ferroelectric sodium nitrite | HSE06 | calculated Eg (direct): 4.59 eV; vs experimental value: optical gap 3.14 eV (single crystal, 298 K, approximate, optical absorption edge)